Computed values

orthorhombic Cr7C3 | PBE0 | m_spin(Cr) 2.99 μ_B